DFT results

| crystal | space group | method | result |
|---|---|---|---|
| intermetallic LiTiAl2 | No. 123 | r2SCAN | density 2.92 g/cm^3; energy relative to competing phases 55 meV atom⁻¹; E_coh per atom 3.66 eV/atom; N(E_F) 0.48 per eV per atom |
| double perovskite Ba2GdRuO6 | - | r2SCAN | formation energy from the elements -2.70 eV/atom |